Rh₁₂Te₅ in I4/m | DFT (r2SCAN) | volume per atom: 16.4 A^3/atom
PtNi₂Mn₃Sb₃ in P3m1 | DFT (r2SCAN) | E_f: -0.45 eV per atom
AlRhB₂O₆ in R-3 | r²SCAN+rVV10 | magnetic moment: 0.00 μB per atom
PtC₂O₂Cl₂ in Cmcm, gap: HSE06, wavelength: 589, thickness: 500 | r²SCAN+D4 with independent particles and HSE06's gap, where absorption reaches 1 per μm | threshold energy hν for an absorption coefficient of 1 per micron: 4.33 eV
PtCa₂H₅ in Cmmm | DFT (r2SCAN) | magnetic moment: 0.00 μB per atom
Sc₂OTe₂ in I4/mmm | r²SCAN+rVV10 | volume per atom: 25.3 A^3/atom
AgNa₃O₂ in R-3c | r²SCAN+rVV10 | crystallographic density Dx: 3.80 g/cc | cohesive energy per atom: 3.11 eV per atom
GdAgGe in P63mc | DFT (r2SCAN) | crystallographic density Dx: 8.69 g/cc | decomposition energy ΔEd (compound minus competing phases): 32 meV/atom | cohesive energy per atom: 4.23 eV per atom | total density of states (TDOS) at EF: 0.08 per eV per atom
LiZnP in F-43m | AFQMC on cohesion (with the RPA's size correction) | auxiliary-field QMC cohesive energy E_coh: 2.82 eV per atom | relative correlation contribution to the cohesive energy: 46 %
OsCrCs₄P₄ in C2/m | r²SCAN+rVV10 | largest site-resolved magnetic moment: 1.80 μB | Js: 0.00 T | spin polarization ratio at the Fermi energy (absolute value): 0.0 % | energy gain of the FM state over the most stable alternative spin configuration: -27 meV per magnetic atom
half-Heusler NiScSb | the RPA on formation and cohesion (on PBE's orbitals) | formation energy in the random phase approximation: -0.97 eV per atom | RPA cohesive energy: 4.42 eV per atom
InZrRu₂ in Fm-3m | DFT (PBE) | crystallographic density Dx: 9.92 g/cc | decomposition energy ΔEd (compound minus competing phases): 20 meV/atom | cohesive energy per atom: 5.86 eV per atom | total density of states (TDOS) at EF: 1.09 per eV per atom
Ba₂SbCl in Pnma, gap: HSE06, wavelength: 589, thickness: 500 | r²SCAN+rVV10 with independent particles and HSE06's gap, where absorption reaches 1 per μm | threshold energy hν for an absorption coefficient of 1 per micron: 1.17 eV
FeNaS₂ in I-42d | hybrid DFT (HSE06) | magnetic moment: 0.00 μB per atom
stibnite (Sb2S3) in Pnma | DFT (r2SCAN) | crystallographic density Dx: 4.34 g/cc | decomposition energy ΔEd (compound minus competing phases): -55 meV/atom | cohesive energy per atom: 3.09 eV per atom; vs observed: density = 4.64 g/cm³ (black, 298 K), cohesive energy = 3.12 eV per atom (heats of formation)
K₆Te₅ in R-3 | DFT (PBE) | magnetic moment: 0.00 μB per atom